Sr3WO6 (space group R-3), self-trapped hole by r2SCAN => energy gain of the trapped state over the delocalized state 0.86 eV, trap level above the valence band edge 2.30 eV, distortion energy E_dist 1.44 eV
chalcopyrite AgInS2 (space group I-42d), self-trapped electron by r2SCAN (remark: no self-trapped carrier was found) => energy gain of the trapped state over the delocalized state 0.00 eV